{"compound": "insertion reaction RhH(CO)4 + GeH2 → Rh(GeH3)(CO)4 in the gas phase", "method": "ωB97X-D3(BJ)", "Hirshfeld charge on the Rh in the product [e]": 0.15, "Hirshfeld charge on the Ge in the product [e]": 0.12}
{"compound": "oxidative addition reaction RhCl3 + CH3CH2I → Rh(C2H5)Cl3I in the gas phase", "method": "ωB97X-D3(BJ)", "remark": "a species has a lower, rearranged form", "Hirshfeld charge on the Rh in the product [e]": 0.40}